| compound | space group | functional | result |
|---|---|---|---|
| triclinic C26H30O10 | P-1, #2 | r2SCAN+rVV10 | electron density of states mass 7.2 m_e; effective density of conduction states at 300 K 4.8e+20 per cm³; distance to the next conduction band 0.15 eV; hole mass 6.9 m_e; hole density of states mass 8.7 m_e; effective density of valence states at 300 K 6.5e+20 per cm³ |
| TlVO3 | Pbcm | r²SCAN | electron density of states mass 8.7 m_e; effective density of conduction states at 300 K 6.4e+20 per cm³; distance to the next conduction band 0.00 eV; hole mass 2.5 m_e; hole density of states mass 6.4 m_e; effective density of valence states at 300 K 4.1e+20 per cm³ |
| monoclinic Ba4SbPCl2 | P2/m, #10 | r2SCAN+rVV10 | electron density of states mass 0.98 m_e; effective density of conduction states at 300 K 2.4e+19 per cm³; distance to the next conduction band 0.00 eV; hole mass 1.2 m_e; hole density of states mass 2.8 m_e; effective density of valence states at 300 K 1.2e+20 per cm³ |
| monoclinic KHfS3 | C2/c, #15 | r2SCAN+rVV10 | electron density of states mass 2.2 m_e; effective density of conduction states at 300 K 8.4e+19 per cm³; distance to the next conduction band 0.10 eV; hole mass 9.4 m_e; hole density of states mass 12 m_e; effective density of valence states at 300 K 1.1e+21 per cm³ |
| RbPbI2F | P4/mmm | r2SCAN+rVV10 | electron density of states mass 0.92 m_e; effective density of conduction states at 300 K 2.2e+19 per cm³; distance to the next conduction band 0.00 eV; hole mass 0.20 m_e; hole density of states mass 0.21 m_e; effective density of valence states at 300 K 2.4e+18 per cm³ |
| monoclinic Li4GdSbO6 | C2, #5 | r²SCAN | electron density of states mass 0.33 m_e; effective density of conduction states at 300 K 4.7e+18 per cm³; distance to the next conduction band of its spin 2.71 eV; distance to the conduction bottom of the other spin 0.11 eV; hole mass 4.0 m_e; hole density of states mass 2.9 m_e |
| RbCeMnO4 | Imma | r2SCAN+U | electron density of states mass 4.3 m_e; effective density of conduction states at 300 K 2.2e+20 per cm³; distance to the next conduction band of its spin 0.06 eV; distance to the conduction bottom of the other spin 0.30 eV; hole mass 2.1 m_e; hole density of states mass 2.5 m_e |
| monoclinic K3DyY2S6 | C2/m, #12 | r2SCAN+rVV10 | electron density of states mass 1.4 m_e; effective density of conduction states at 300 K 4.2e+19 per cm³; distance to the next conduction band 0.47 eV; hole mass 0.90 m_e; hole density of states mass 1.7 m_e; effective density of valence states at 300 K 5.5e+19 per cm³ |
| monoclinic YCoF7 | P2_1/c, #14 | r2SCAN+U | electron density of states mass 24 m_e; effective density of conduction states at 300 K 2.9e+21 per cm³; distance to the next conduction band of its spin 0.00 eV; hole mass 16 m_e; hole density of states mass 11 m_e; effective density of valence states at 300 K 9.3e+20 per cm³ |
| cubic NaLiMgSi | F-43m, #216 | r²SCAN | electron density of states mass 0.59 m_e; effective density of conduction states at 300 K 1.1e+19 per cm³; distance to the next conduction band 0.73 eV; hole mass 0.31 m_e; hole density of states mass 1.3 m_e; effective density of valence states at 300 K 3.9e+19 per cm³ |
| triclinic C16H18Cl2O2Sn | P-1, #2 | r2SCAN+rVV10 | electron density of states mass 3.5 m_e; effective density of conduction states at 300 K 1.6e+20 per cm³; distance to the next conduction band 0.00 eV; hole mass 12 m_e; hole density of states mass 7.0 m_e; effective density of valence states at 300 K 4.6e+20 per cm³ |
| monoclinic SrCo2(HAsO4)(AsO4)(OH)·H2O | P2_1/c, #14 | r2SCAN+U | electron density of states mass 0.47 m_e; effective density of conduction states at 300 K 8.2e+18 per cm³; distance to the next conduction band of its spin 0.24 eV; hole mass 47 m_e; hole density of states mass 14 m_e; effective density of valence states at 300 K 1.4e+21 per cm³ |